First-principles data

According to r²SCAN, GeNbSe in #129 has a median-to-maximum ratio of the plasma frequencies along the three principal axes of 1, a total solar absorptance of a smooth, flat surface of 58 %, a visible light transmittance of a film 10 nm thick of 31 %, a Q_LSP (−ε′/ε″) at 633 nm of 0.00, a spectral reflectance at 633 nm of 39 % and a reflectance difference between polarizations at 633 nm of 1 points.
According to r²SCAN+rVV10, Si₃C₂ in #160 has a median-to-maximum ratio of the plasma frequencies along the three principal axes of 1, a total solar absorptance of a smooth, flat surface of 60 %, a visible light transmittance of a film 10 nm thick of 66 %, a Q_LSP (−ε′/ε″) at 1064 nm of 0.27, a spectral reflectance at 1064 nm of 46 % and a reflectance difference between polarizations at 1064 nm of 2 points.
At the r²SCAN level, Mg₂Cu in #70 shows a median-to-maximum ratio of the plasma frequencies along the three principal axes of 0.91, a total solar absorptance of a smooth, flat surface of 16 %, a visible light transmittance of a film 10 nm thick of 26 %, a Q_LSP (−ε′/ε″) at 800 nm of 1.41, a spectral reflectance at 800 nm of 85 % and a reflectance difference between polarizations at 800 nm of 3 points.
At the r²SCAN level, Cu₉Al₃Ge in #176 shows a median-to-maximum ratio of the plasma frequencies along the three principal axes of 0.80, a total solar absorptance of a smooth, flat surface of 29 %, a visible light transmittance of a film 10 nm thick of 31 %, a Q_LSP (−ε′/ε″) at 633 nm of 0.48, a spectral reflectance at 633 nm of 58 % and a reflectance difference between polarizations at 633 nm of 1 points.
At the r²SCAN+rVV10 level, Y₂MnTe₇ in #65 shows a median-to-maximum ratio of the plasma frequencies along the three principal axes of 0.97, a total solar absorptance of a smooth, flat surface of 44 %, a visible light transmittance of a film 10 nm thick of 60 %, a Q_LSP (−ε′/ε″) at 633 nm of 0.00, a spectral reflectance at 633 nm of 49 % and a reflectance difference between polarizations at 633 nm of 29 points.
According to r²SCAN, ScThS3 in Cmcm has a median-to-maximum ratio of the plasma frequencies along the three principal axes of 0.50, a total solar absorptance of a smooth, flat surface of 70 %, a Q_LSP (−ε′/ε″) at 1064 nm of 0.09, a spectral reflectance at 1064 nm of 44 % and a reflectance difference between polarizations at 1064 nm of 29 points.
According to r²SCAN, Mg2Au in P4/nmm has a median-to-maximum ratio of the plasma frequencies along the three principal axes of 0.96, a total solar absorptance of a smooth, flat surface of 18 %, a visible light transmittance of a film 10 nm thick of 27 %, a Q_LSP (−ε′/ε″) at 300 nm of 1.91, a spectral reflectance at 300 nm of 69 % and a reflectance difference between polarizations at 300 nm of 6 points.
At the r²SCAN+rVV10 level, PrNdTe₂ in #160 shows a median-to-maximum ratio of the plasma frequencies along the three principal axes of 1, a total solar absorptance of a smooth, flat surface of 53 %, a Q_LSP (−ε′/ε″) at 800 nm of 0.95, a spectral reflectance at 800 nm of 66 % and a reflectance difference between polarizations at 800 nm of 3 points.
At the r²SCAN+rVV10 level, Ba3La2Ge2Se4 in P63/mmc shows a median-to-maximum ratio of the plasma frequencies along the three principal axes of 1, a total solar absorptance of a smooth, flat surface of 66 %, a visible light transmittance of a film 200 nm thick of 0.00 %, a Q_LSP (−ε′/ε″) at 555 nm of 0.00, a spectral reflectance at 555 nm of 25 % and a reflectance difference between polarizations at 555 nm of 3 points.
At the r²SCAN+rVV10 level, Tl₆Se₃I in #11 shows a median-to-maximum ratio of the plasma frequencies along the three principal axes of 0.45, a total solar absorptance of a smooth, flat surface of 67 %, a visible light transmittance of a film 200 nm thick of 1 %, a Q_LSP (−ε′/ε″) at 555 nm of 0.00, a spectral reflectance at 555 nm of 34 % and a reflectance difference between polarizations at 555 nm of 7 points.
According to r²SCAN, LiSc₃O₃ in #221 has a median-to-maximum ratio of the plasma frequencies along the three principal axes of 1, a total solar absorptance of a smooth, flat surface of 63 %, a visible light transmittance of a film 200 nm thick of 0.00 %, a Q_LSP (−ε′/ε″) at 555 nm of 0.00, a spectral reflectance at 555 nm of 33 % and a reflectance difference between polarizations at 555 nm of 0 points.
According to r²SCAN+rVV10, Zr₃Al₂SiC₅ in #186 has a median-to-maximum ratio of the plasma frequencies along the three principal axes of 1, a total solar absorptance of a smooth, flat surface of 55 %, a visible light transmittance of a film 10 nm thick of 51 %, a Q_LSP (−ε′/ε″) at 633 nm of 0.00, a spectral reflectance at 633 nm of 35 % and a reflectance difference between polarizations at 633 nm of 23 points.
At the r²SCAN level, Li4Au2InSn in P4/mmm shows a median-to-maximum ratio of the plasma frequencies along the three principal axes of 1, a total solar absorptance of a smooth, flat surface of 19 %, a visible light transmittance of a film 10 nm thick of 19 %, a Q_LSP (−ε′/ε″) at 633 nm of 0.98, a spectral reflectance at 633 nm of 76 % and a reflectance difference between polarizations at 633 nm of 3 points.
At the r²SCAN level, Li₃In₃Ge₂ in #193 shows a median-to-maximum ratio of the plasma frequencies along the three principal axes of 0.71, a total solar absorptance of a smooth, flat surface of 18 %, a visible light transmittance of a film 10 nm thick of 14 %, a Q_LSP (−ε′/ε″) at 532 nm of 1.52, a spectral reflectance at 532 nm of 81 % and a reflectance difference between polarizations at 532 nm of 12 points.
At the r²SCAN level, Ba₂Pb₅Te₂ in #129 shows a median-to-maximum ratio of the plasma frequencies along the three principal axes of 1, a total solar absorptance of a smooth, flat surface of 39 %, a visible light transmittance of a film 10 nm thick of 33 %, a Q_LSP (−ε′/ε″) at 250 nm of 0.22, a spectral reflectance at 250 nm of 36 % and a reflectance difference between polarizations at 250 nm of 18 points.
According to r²SCAN, Na3SrNiBi5 in P21/m has a median-to-maximum ratio of the plasma frequencies along the three principal axes of 0.98, a total solar absorptance of a smooth, flat surface of 34 %, a visible light transmittance of a film 10 nm thick of 63 %, a Q_LSP (−ε′/ε″) at 633 nm of 2.25, a spectral reflectance at 633 nm of 66 % and a reflectance difference between polarizations at 633 nm of 69 points.
According to r²SCAN, PtCu₃Be₄ in #139 has a median-to-maximum ratio of the plasma frequencies along the three principal axes of 1, a total solar absorptance of a smooth, flat surface of 16 %, a visible light transmittance of a film 10 nm thick of 47 %, a Q_LSP (−ε′/ε″) at 800 nm of 3.39, a spectral reflectance at 800 nm of 91 % and a reflectance difference between polarizations at 800 nm of 0 points.
At the r²SCAN level, Ta₂NbRh in #225 shows a median-to-maximum ratio of the plasma frequencies along the three principal axes of 1, a total solar absorptance of a smooth, flat surface of 33 %, a visible light transmittance of a film 10 nm thick of 8 %, a Q_LSP (−ε′/ε″) at 633 nm of 0.00, a spectral reflectance at 633 nm of 66 % and a reflectance difference between polarizations at 633 nm of 0 points.
According to r²SCAN, Sc₃AlN₂ in #194 has a median-to-maximum ratio of the plasma frequencies along the three principal axes of 1, a total solar absorptance of a smooth, flat surface of 50 %, a visible light transmittance of a film 200 nm thick of 0.00 %, a Q_LSP (−ε′/ε″) at 555 nm of 0.13, a spectral reflectance at 555 nm of 44 % and a reflectance difference between polarizations at 555 nm of 10 points.
At the r²SCAN level, Sc3S4 in C2/m shows a median-to-maximum ratio of the plasma frequencies along the three principal axes of 0.76, a total solar absorptance of a smooth, flat surface of 74 %, a Q_LSP (−ε′/ε″) at 1064 nm of 0.00, a spectral reflectance at 1064 nm of 34 % and a reflectance difference between polarizations at 1064 nm of 16 points.
At the r²SCAN level, ScAl₅N₅ in #156 shows a median-to-maximum ratio of the plasma frequencies along the three principal axes of 1, a total solar absorptance of a smooth, flat surface of 65 %, a visible light transmittance of a film 200 nm thick of 2 %, a Q_LSP (−ε′/ε″) at 555 nm of 0.00, a spectral reflectance at 555 nm of 24 % and a reflectance difference between polarizations at 555 nm of 2 points.
At the r²SCAN level, Pa₂Fe₃Co in #8 shows a median-to-maximum ratio of the plasma frequencies along the three principal axes of 0.73, a total solar absorptance of a smooth, flat surface of 40 %, a visible light transmittance of a film 10 nm thick of 16 %, a Q_LSP (−ε′/ε″) at 633 nm of 0.00, a spectral reflectance at 633 nm of 58 % and a reflectance difference between polarizations at 633 nm of 7 points.
At the r²SCAN+D4 level, hexagonal Ge₂Sb₂Te₅ (remark: only rough, in a semimetal) shows a median-to-maximum ratio of the plasma frequencies along the three principal axes of 1.
At the r²SCAN level, SrGa5Si in P4/mmm shows a median-to-maximum ratio of the plasma frequencies along the three principal axes of 1, a total solar absorptance of a smooth, flat surface of 29 %, a visible light transmittance of a film 10 nm thick of 20 %, a Q_LSP (−ε′/ε″) at 300 nm of 1.56, a spectral reflectance at 300 nm of 80 % and a reflectance difference between polarizations at 300 nm of 9 points.